DFT results

RPBE ΔSCF on r2SCAN+rVV10 geometries predicts that a surface Ni atom (bonded to 4 Si, and to 2 C of the adsorbate; 0.3 Å above the adsorbate-free surface's top heavy atom) beside intact adsorbed pyrrole on bare NiSi(010), in the setting Pnma, whose b is the shortest axis (coverage 0.89 per nm²) (remark: its lab check passed, but had no case like this; the thin slab distorts; the surface is metastable, as it has a lower form; its calibration, in a metal, may not carry over) has a Ni 2p3/2 binding energy (referenced to the Fermi level, calibrated to one measured line) of 853.21 eV.